At the r2SCAN+SOC level, neutral H at an interstitial site in YPtZnAl$_{2}$ (space group No. 107) (supercell size: 25 atoms, reference: pure elements) shows a defect formation energy of 0.27 eV.